4H-SiC in P63mc, interstitial C next to interstitial C, net spin 0 μB at charge +2 and 1 μB at charge +1 by HSE06 (remark: from an extrapolated curve; such barriers missed their lab check, and real ones can be far lower) -> classical barrier to electron trapping by the defect in charge state +2, from configuration-coordinate curves 1.46 eV
monoclinic hafnium dioxide in P2_1/c, no. 14, missing oxygen atom next to substitutional titanium on the hafnium site, O site in a shell of 3 Hf, mean radius 2.08 Å, charge states +2 and +1 with net moments of 0 μB and 1 μB respectively by HSE06 (remark: such barriers missed their lab check, and real ones can be far lower) -> classical barrier to electron trapping by the defect in charge state +2, from configuration-coordinate curves 0.67 eV, non-radiative electron-capture barrier by Marcus theory, starting from charge state +2 0.61 eV
β-Ga2O3 in C2/m, interstitial H next to interstitial O, net spin 1 μB at charge 0 and 0 μB at charge -1, in a metastable form at charge -1 by DD-r²SCAN (remark: one charge is never the lowest (negative U); such barriers missed their lab check, and real ones can be far lower) -> classical barrier to electron trapping by the defect in charge state 0, from configuration-coordinate curves 0.00 eV, non-radiative electron-capture barrier by Marcus theory, starting from charge state 0 0.01 eV
α-quartz SiO2 in P3221, F on O's site next to Sn on Si's site, net spin 1 μB at charge 0 and 0 μB at charge -1, in a metastable form at charge -1 by r2SCAN (remark: it has rearranged away from the named sites; such barriers missed their lab check, and real ones can be far lower) -> classical barrier to electron trapping by the defect in charge state 0, from configuration-coordinate curves 0.82 eV, non-radiative electron-capture barrier by Marcus theory, starting from charge state 0 0.51 eV, classical activation energy for hole capture at charge -1, from the CC diagram 2.24 eV, Marcus barrier height for hole trapping at the defect with charge -1 1.19 eV
gallium(III) arsenide, substitutional technetium on the gallium site, spin state with total moment 1 μB for defect charge +1 and 0 μB for defect charge 0 by DD-r²SCAN (remark: such barriers missed their lab check, and real ones can be far lower) -> classical activation energy for hole capture at charge 0, from the CC diagram 0.06 eV, Marcus barrier height for hole trapping at the defect with charge 0 0.05 eV
monoclinic ZrO2 in P21/c, C on O's site, on the O site with 4 Zr neighbours at a mean 2.21 Å, net spin 1 μB at charge +1 and 0 μB at charge 0, in a metastable form at charge +1 by DD-r²SCAN (remark: one charge is never the lowest (negative U); such barriers missed their lab check, and real ones can be far lower) -> classical barrier to electron trapping by the defect in charge state +1, from configuration-coordinate curves 0.62 eV, non-radiative electron-capture barrier by Marcus theory, starting from charge state +1 0.47 eV
cadmium telluride, substitutional rhenium on the cadmium site, spin state with total moment 1 μB for defect charge +2 and 0 μB for defect charge +1 by r2SCAN (remark: such barriers missed their lab check, and real ones can be far lower) -> classical barrier to electron trapping by the defect in charge state +2, from configuration-coordinate curves 0.89 eV, non-radiative electron-capture barrier by Marcus theory, starting from charge state +2 1.23 eV, Marcus barrier height for hole trapping at the defect with charge +1 0.00 eV
gallium(III) nitride, missing gallium atom next to substitutional iron on the gallium site, spin state with total moment 3 μB for defect charge +1 and 2 μB for defect charge 0 by HISS (remark: the spin is unsure; may be a broken-symmetry spin state; the carrier's state changes on the way, so the curve is extrapolated; the carrier changes its orbital on the way; from an extrapolated curve; such barriers missed their lab check, and real ones can be far lower) -> classical barrier to electron trapping by the defect in charge state +1, from configuration-coordinate curves 1.97 eV
IGZO in P2/m, no. 10, missing gallium atom next to substitutional hafnium on the indium site, cation-ordered model, 6-fold O-coordinated In site, mean neighbour distance 2.19 Å, spin moment 1 μB at charge -1 and 0 μB at charge -2 by DD-r²SCAN (remark: from an extrapolated curve; such barriers missed their lab check, and real ones can be far lower) -> classical activation energy for hole capture at charge -2, from the CC diagram 0.26 eV
argutite (germanium oxide), substitutional molybdenum on the germanium site, spin state with total moment 1 μB for defect charge +1 and 2 μB for defect charge 0 by HISS (remark: such barriers missed their lab check, and real ones can be far lower) -> classical barrier to electron trapping by the defect in charge state +1, from configuration-coordinate curves 0.46 eV, non-radiative electron-capture barrier by Marcus theory, starting from charge state +1 0.46 eV, classical activation energy for hole capture at charge 0, from the CC diagram 0.95 eV, Marcus barrier height for hole trapping at the defect with charge 0 0.90 eV
HZO in Pc, no. 7, substitutional fluorine on the oxygen site, on the O sublattice with 1 Hf and 2 Zr neighbours, average bond length 2.11 Å, total magnetization 1 μB for q = 0 and 0 μB for q = -1 by r2SCAN (remark: one charge would lose its carrier to a band; the carrier changes its orbital on the way; from an extrapolated curve; such barriers missed their lab check, and real ones can be far lower) -> classical barrier to electron trapping by the defect in charge state 0, from configuration-coordinate curves 0.32 eV, non-radiative electron-capture barrier by Marcus theory, starting from charge state 0 0.31 eV
bixbyite indium sesquioxide, substitutional nitrogen on the oxygen site, spin state with total moment 2 μB for defect charge +3 and 1 μB for defect charge +2 by HSE06 (remark: the host also self-traps holes; such barriers missed their lab check, and real ones can be far lower) -> classical activation energy for hole capture at charge +2, from the CC diagram 0.00 eV
rutile TiO2 in P42/mnm, Rh on Ti's site, net spin 2 μB at charge +1 and 1 μB at charge 0, in a metastable form at charge +1 and 0 by r2SCAN (remark: depends on the cell's size; the host also self-traps holes; such barriers missed their lab check, and real ones can be far lower) -> classical activation energy for hole capture at charge 0, from the CC diagram 0.01 eV, Marcus barrier height for hole trapping at the defect with charge 0 0.01 eV
beta-Si3N4 in P63/m, Ge on Si's site next to Hf on Si's site, net spin 1 μB at charge -1 and 0 μB at charge -2, in a metastable form at charge -2 by r2SCAN (remark: one charge is never the lowest (negative U); from an extrapolated curve; such barriers missed their lab check, and real ones can be far lower) -> classical activation energy for hole capture at charge -2, from the CC diagram 1.73 eV
sinoite (disilicon dinitride oxide), substitutional carbon on the nitrogen site, spin state with total moment 0 μB for defect charge +1 and 1 μB for defect charge 0 by HSE06 (remark: a lower electronic state was found; such barriers missed their lab check, and real ones can be far lower) -> classical activation energy for hole capture at charge 0, from the CC diagram 0.13 eV, Marcus barrier height for hole trapping at the defect with charge 0 0.13 eV
hexagonal La2O3 in P-3m1, C on O's site, net spin 2 μB at charge 0 and 1 μB at charge -1 by HSE06 (remark: the carrier changes its orbital on the way; the host also self-traps holes; from an extrapolated curve; such barriers missed their lab check, and real ones can be far lower) -> classical activation energy for hole capture at charge -1, from the CC diagram 1.74 eV
wurtzite AlN in P63mc, P on Al's site, net spin 0 μB at charge +2 and 1 μB at charge +1 by HSE06 (remark: one charge is never the lowest (negative U); such barriers missed their lab check, and real ones can be far lower) -> classical activation energy for hole capture at charge +1, from the CC diagram 1.27 eV
carbon in Fd-3m, no. 227, oxygen-vacancy complex, spin state with total moment 0 μB for defect charge +2 and 1 μB for defect charge +1 by HISS (remark: may be a broken-symmetry spin state; such barriers missed their lab check, and real ones can be far lower) -> classical activation energy for hole capture at charge +1, from the CC diagram 0.00 eV, Marcus barrier height for hole trapping at the defect with charge +1 0.00 eV
diamond cubic Si in Fd-3m, C on Si's site next to C on Si's site, net spin 1 μB at charge -1 and 0 μB at charge -2 by HISS (remark: the pair isn't bound at some charges; from an extrapolated curve; such barriers missed their lab check, and real ones can be far lower) -> classical activation energy for hole capture at charge -2, from the CC diagram 2.28 eV
wurtzite BeO in P63mc, F on O's site, net spin 1 μB at charge 0 and 0 μB at charge -1 by DD-r²SCAN (remark: one charge is never the lowest (negative U); such barriers missed their lab check, and real ones can be far lower) -> classical barrier to electron trapping by the defect in charge state 0, from configuration-coordinate curves 0.14 eV, non-radiative electron-capture barrier by Marcus theory, starting from charge state 0 0.03 eV
germanium, boron-vacancy complex, spin state with total moment 0 μB for defect charge -1 and 1 μB for defect charge -2 by HISS (remark: the spin is unsure; the pair isn't bound at some charges; from an extrapolated curve; such barriers missed their lab check, and real ones can be far lower) -> classical barrier to electron trapping by the defect in charge state -1, from configuration-coordinate curves 0.29 eV
rutile stannic oxide, substitutional carbon on the oxygen site, spin state with total moment 1 μB for defect charge +3 and 0 μB for defect charge +2 by r2SCAN (remark: it has rearranged away from the named sites; the same atoms are lower as another defect; one vibration describes it poorly; such barriers missed their lab check, and real ones can be far lower) -> classical activation energy for hole capture at charge +2, from the CC diagram 0.35 eV
hafnium orthosilicate in I4_1/amd, no. 141, substitutional nitrogen on the oxygen site, spin state with total moment 1 μB for defect charge 0 and 0 μB for defect charge -1 by r2SCAN (remark: such barriers missed their lab check, and real ones can be far lower) -> classical barrier to electron trapping by the defect in charge state 0, from configuration-coordinate curves 2.12 eV, non-radiative electron-capture barrier by Marcus theory, starting from charge state 0 1.98 eV, Marcus barrier height for hole trapping at the defect with charge -1 0.09 eV
rhombohedral LaAlO3 in R-3c, Fe on Al's site, net spin 3 μB at charge +2 and 2 μB at charge +1 by r2SCAN (remark: the spin is unsure; such barriers missed their lab check, and real ones can be far lower) -> classical activation energy for hole capture at charge +1, from the CC diagram 0.00 eV, Marcus barrier height for hole trapping at the defect with charge +1 0.00 eV
tetragonal SrTiO3 in I4/mcm, Mo on Ti's site, net spin 1 μB at charge +1 and 2 μB at charge 0 by r2SCAN (remark: the carrier changes its orbital on the way; depends on the cell's size; may include a distortion of the host itself; such barriers missed their lab check, and real ones can be far lower) -> classical barrier to electron trapping by the defect in charge state +1, from configuration-coordinate curves 0.07 eV